Calculated properties

Crystal, Case, Method, Remark, E − E_Pca2_1 [meV per formula unit]
"Ta,N-codoped t-ZrO2 (P42/nmc) with 12.5% Ta on the cation sublattice and 6.25% N on the anion sublattice", "no applied stress, one SQS realization with cell contents Zr28Ta4O60N4", PBEsol, the same calculation in r2SCAN+rVV10 missed its lab check, 38.8
"orthorhombic antipolar ZrO2 (space group No. 61, Pbca) containing yttrium on 18.8% of its cation sites and charge-balancing oxygen vacancies on 4.69% of its O sites", "no applied stress, one SQS realization with cell contents Zr26Y6O61", HSE06 on r2SCAN+rVV10 geometries, not checked against measurements; the polar phase is strongly distorted; a more distorted form of the stress-free polar phase is lower; the antipolar phase is strongly distorted; a more distorted form of the stress-free antipolar phase is lower, -7.4